First-principles data

compound	symmetry	system	functional	remark	result
AlN	P6₃mc	ordered alloy formed by replacing 1 out of every 8 N atoms with As, wurtzite structure, neutral Al8N7As cell of symmetry P3m1, in shear on (10-10) along [-12-10], other stresses relaxed	PBEsol	not checked against measurements; earlier instabilities weren't tested	theoretical strength in shear τth (first local maximum of the Cauchy stress) 11.4 GPa; shear strain (engineering) at peak stress 26.2 %; Δτ_ideal/τ_ideal(pure host) -32.4 %
Si	Fd3̄m	ordered alloy formed by replacing 1 out of every 32 Si atoms with B, neutral Si31B cell of symmetry I-43m, in shear on (111) along [11-2], other stresses relaxed	HSE06 on r²SCAN geometries	not checked against measurements; a rough estimate, from a coarse k-mesh; earlier instabilities weren't tested	ideal shear strength τ_max (estimated at the strain where the r2SCAN stress peaks) 10.0 GPa
InP	F-43m	under a constant hydrostatic pressure of 4 GPa, in shear on (111) along [11-2], other stresses relaxed, stress and strain counted from the hydrostatic state	r²SCAN	not checked against measurements	theoretical strength in shear τth (first local maximum of the Cauchy stress) 3.88 GPa; shear strain (engineering) at peak stress 31.5 %
GaAs	F4̄3m	under a constant hydrostatic pressure of 8 GPa, in shear on (111) along [11-2], other stresses relaxed, stress and strain counted from the hydrostatic state	RPBE	not checked against measurements	theoretical strength in shear τth (first local maximum of the Cauchy stress) 4.48 GPa; shear strain (engineering) at peak stress 24.5 %
RuAl	Pm3̄m	in shear on (110) along [001], other stresses relaxed	RPBE	the same calculation in r2SCAN missed its lab check; in r2SCAN an instability sets in before the peak	theoretical strength in shear τth (first local maximum of the Cauchy stress) 16.2 GPa
W	Im3̄m	in shear on (123) along [11-1], other stresses relaxed	RPBE	the same calculation in r2SCAN missed its lab check	theoretical strength in shear τth (first local maximum of the Cauchy stress) 19.1 GPa